Computed values

We ran r2SCAN+rVV10 on the (1110) surface of Zn4BeS5 (I-4m2) and found that its electron affinity E_ea calculated with a semilocal XC functional is 3.21 eV and its ionization energy (IE) calculated with a semilocal XC functional is 6.31 eV. When the (110) face of erbium titanate pyrochlore is calculated with r2SCAN+rVV10 (remark: 4f levels left out), the electron affinity E_ea calculated with a semilocal XC functional is 3.12 eV and the ionization energy (IE) calculated with a semilocal XC functional is 6.40 eV. We ran r2SCAN+rVV10 on the (010) face of ordered Mg₀.₅Zn₀.₅O (Pmc2₁) and found that its electron affinity E_ea calculated with a semilocal XC functional is 4.07 eV and its ionization energy (IE) calculated with a semilocal XC functional is 6.69 eV. We ran r2SCAN+rVV10 on the (101) face of strontianite (strontium carbonate) (remark: about 0.5 eV more on a face of like energy) and found that its electron affinity E_ea calculated with a semilocal XC functional is 0.79 eV and its ionization energy (IE) calculated with a semilocal XC functional is 5.87 eV.